Within MS-PBEl, substitutional Cu on the Ni site in CaNiN (#131) (on 1 of 8 sublattice sites) is found to have a DOS within ~0.4 eV of EF of 0.394 states/eV per atom, an electron spin polarization in an energy window around EF of -16.49 % and a max. atomic spin moment ms of 0.747 Bohr magnetons.

the Al2SiS (110) surface (#122) (film thickness 7.8 Å) was studied in hybrid DFT (HSE06), where its mean nearest-neighbor separation equals 2.365 angstrom, its z_max − z_min of the slab's atomic positions equals 6.661 angstrom and its separation of the closest pair of atoms equals 2.321 angstrom.